Compound	Space group	Method	Elastic constant (C11) [GPa]	Elastic constant (C12) [GPa]	Elastic constant (C13) [GPa]	Elastic constant (C22) [GPa]	Elastic constant (C23) [GPa]	Elastic constant (C33) [GPa]
AuTa2F12	P-1, No. 2	r²SCAN+rVV10	29.6	7.9	15.1	38.9	15.8	34.0